Task: estimate the HSE06 ΔSCF on r2SCAN geometries result for a defect pair of Mg substituting for Hf and Cu at an interstitial site (Mg(Hf)–Cuᵢ) in monoclinic HfO₂ (charge -3, atom: Mg with 7 O at 2.08 to 2.55 Å and 1 Cu at 2.53 Å, part of the defect) (remark: such values missed their lab check, which had only other elements; the frozen core may make Mg's shifts 10 to 20% too large).
Answer: Mg 2p binding energy minus that of magnesium substituting for hafnium in charge state -2 -0.01 eV

Q: What does LC-ωPBE + transition-state theory with a kT/h prefactor give for a Si dangling bond (backed by two C and one O) near the interface of SiO2 on 3C-SiC(001) (0.7 Å into the 3C-SiC from interface 1, total charge 0, reaction: Si• + H2 → Si-H + H) (remark: one path at one site in one model; the same calculation in HSE06 missed its lab check)?
A: The log10 of the ZPE-corrected forward rate constant in s⁻¹ at 125 °C is 5.6 and the log10 of the ZPE-corrected forward rate constant in s⁻¹ at 400 °C is 8.8.

Q: What does GGA-PBEsol give for Re grain-boundary diffusion in fcc Rh along the Σ5 (210)[001] symmetric tilt boundary (remark: the same calculation in r2SCAN missed its lab check)?
A: The relative energy of substitutional Re, referenced to the most stable Re state there is 0.00 eV, the relative energy of the substitutional Re–vacancy pair on Rh sites, referenced to the most stable Re state there is 1.17 eV and the energy difference between the Re interstitial or interstitialcy and the most stable state of Re there is 1.27 eV.

Task: estimate the r²SCAN result for a freestanding nanowire (growth direction [0001], diameter 1.25 nm) of trigonal Pd₂Al₃ (space group P-3m1) (40 atoms per repeat, as Al24Pd16, 300 K, current along the wire, by projection on atomic spheres).
Answer: fraction of the ballistic conductance carried by undercoordinated atoms 62.0 %

Q: What does r2SCAN+rVV10//rev-vdW-DF2 give for the surface step CH₂C(O)O* + O* → CHC(O)O* + OH* on the (100) face of iridium (remark: not checked against measurements)?
A: The ΔrE for separately adsorbed species is -0.24 eV.

Q: What does PBEsol at r2SCAN's lattice give for In on Ga's site next to Si on Ga's site in wurtzite GaN (space group P63mc) (charge +1, C1 symmetry, local vibrational mode: the highest of 7, mainly a stretch of N-Si)?
A: The harmonic vibrational frequency is 787 cm-1.

Q: What does RPBE at r2SCAN's lattice give for S substituting for C (SC) in 4H-SiC (space group P6₃mc) (4H polytype, charge 0, Cs symmetry, atom: the defect's S, with 4 Si as neighbours)?
A: The highest single-atom vibrational wavenumber with all other atoms frozen is 400 cm-1.

Q: What does r²SCAN give for a Zn atom (neighbours O at 1.92, 1.96 and 2.05 Å; H at 1.83 Å; nearest metal Ga at 2.61 Å; 1.83 Å from the defect) at an O vacancy holding one H (charge -1; as H on metal; the missing O was bonded to 1 In, 1 Ga and 2 Zn; nearest metals Zn at 1.9 Å, Zn at 2.0 Å, Ga at 2.2 Å, In at 2.2 Å and Ga at 3.4 Å) in non-crystalline In–Ga–Zn oxide with [In]:[Ga]:[Zn] = 1:4:1 (remark: not checked against measurements; a learned potential made the glass; metals trap two of the electrons, and in HSE06 such forms are almost never as stable as charge +1; includes a lasting rearrangement of the glass; without the cell's charged background, about 0.2 eV higher per unit of positive charge; with the core hole its sign may differ)?
A: The initial-state contribution to the Zn 1s binding energy shift from the average over Zn atoms in the defect-free film is 0.94 eV and the Zn 1s BE shift (initial state only, same atom, defective minus pristine) is 0.95 eV.